[OFR2] TiHf2VO8 (titanium hafnium vanadium oxide) (space group C222), under biaxial strain of +2% in the (100) plane, other dimensions fixed: net moment = 0.1 μB/atom
[PBEsol] VFeNi2 intermetallic (space group P4/mmm), biaxially strained by -0.5% in the (001) plane (remark: doubtful): net moment = 0.2 μB/atom
[r²SCAN] Fe3Ni4Si (iron nickel silicide) (space group I4/mmm): net moment = 1.3 μB/atom
[rev-vdW-DF2] Se3SnTeV (space group Cm): net moment = 0.1 μB/atom
[HSE06] Co2PdPtNi8 (space group C2/m): net moment = 1.0 μB/atom
[HSE06] CoO7S2 (space group P-1): net moment = 0.3 μB/atom
[r²SCAN] Cr2Al intermetallic (space group P-3m1), parallel spins: net moment = 0.0 μB/atom
[r²SCAN] Ru3Co2Rh3 (space group Pmm2): net moment = 0.6 μB/atom
[OFR2] Fe5Si (iron silicide) (space group P-62m), biaxially strained by -0.5% in the (0001) plane: net moment = 0.8 μB/atom
[WC] MnCoZn6 (space group Fm-3m): net moment = 0.4 μB/atom
[HSE06] ErZrCo2 intermetallic (space group Fm-3m), biaxially strained by +1.5% in the (110) plane: net moment = 1.1 μB/atom
[HSE06] NiPS3 (nickel hexathiohypodiphosphate) (space group C2/m): net moment = 0.0 μB/atom
[LDA] YMn2PbSi (yttrium manganese lead silicide) (space group I4mm) (remark: not the ground state): net moment = 0.7 μB/atom
[PBEsol] CoRuAg14 intermetallic (space group Cmmm): net moment = 0.1 μB/atom
[PBEsol] TiV3Pb2Ge2 (space group P3m1): net moment = 0.0 μB/atom
[vdW-DF2] InCr5S8 (indium chromium sulfide) (space group C2/m): net moment = 1.1 μB/atom